First-principles data

| crystal | system | functional | remark | initial-state O 1s binding energy relative to the average for oxygen in the defect-free film [eV] | defect-induced initial-state shift in the O 1s binding energy of the same atom [eV] |
|---|---|---|---|---|---|
| a-InGaZnO4 (cooling rate 270 K/ps) | O atom (bonded to 2 Ga and 1 Zn; 2.54 Å from the defect) at an O vacancy holding one H (charge +1; as H on metal; the missing O was bonded to 1 In, 1 Ga and 1 Zn; nearest metals Ga at 2.0 Å, In at 2.1 Å, Zn at 2.7 Å, In at 3.1 Å and Ga at 3.4 Å) | r2SCAN meta-GGA | not checked against measurements; a learned potential made the glass; without the cell's charged background, about 0.2 eV higher per unit of positive charge; with the core hole its sign may differ | 0.24 | 0.14 |